Calculated properties

[rVV10] tetragonal GeO₂Sn (space group P4/nmm): calculated direct gap E_g,dir = 1.975 eV
[hybrid DFT (HSE06)] orthorhombic HgS₄Zn₃ (space group Amm2): formation energy referenced to the P42/mnm phases of ZnS and HgS = 20.33 meV/atom
[hybrid DFT (HSE06)] orthorhombic AsCuNa₂ (space group Cmcm), -1% uniaxial strain along [001]: largest As–ligand distance in the first coordination shell = 2.339 angstrom, average transverse strain = 0.268 %
[hybrid DFT (HSE06)] hexagonal Co₂Mo₃Ni (space group P6̄m2), on the lattice of Mo3Ru2Ni (remark: doubtful): lowest optical phonon frequency at Γ (imaginary shown as negative) = 30.18 cm⁻¹